First-principles data

Rb₂TlAsF₆ (R3, rhombohedral)
functional: r2SCAN
V/N: 19.8 Å³/atom

LaPt₄B (P6/mmm, hexagonal)
functional: r2SCAN
real part of the dielectric function at 633 nm: -3.2
imaginary part of the dielectric function at 633 nm: 24